First-principles data

clean β-Si3N4(0001) slab, band of the C-H stretch of CH2 bonded to C and N (the 3rd highest in wavenumber of 3 such; one mode per cell) at the reacting site after the step Hf(NEtMe)4 → Hf(NEtMe)3* + NEtMe*, cell covering 1.5 square nanometres; r2SCAN+rVV10 (remark: such values missed their lab check in r2SCAN+rVV10; the product may have lower forms); ω_harm 2858 cm^-1; Morse-estimated fundamental ν01 2710 cm^-1; harmonic wavenumber ν̃ of the deuterated analogue (D instead of H) 2088 cm^-1
baddeleyite-type hafnium dioxide, In–C complex (In_Hf–C_O), charge 0, at a 3-fold site of O, C1 symmetry, local vibrational mode: the only one, mainly a stretch of O-C; HSE06 at r2SCAN's lattice (remark: its lab check passed, but had no case like this); harmonic vibrational wavenumber 932 cm^-1